At the SevenNet-l3i5 (machine-learned potential) level, the (110) ZnAuGe surface [F-43m] (film 8.6 angstroms in thickness) shows a surface energy σ of 0.53 J/m².
At the SOGGA level, Co<sub>7</sub>Fe<sub>2</sub>Sc<sub>3</sub> [R-3m] shows an electronic density of states near the Fermi level (within about 0.4 eV) of 1.178 states/eV per atom, a spin polarization near E<sub>F</sub> of -39.62 % and a highest spin moment of any atom of 2.272 Bohr magnetons.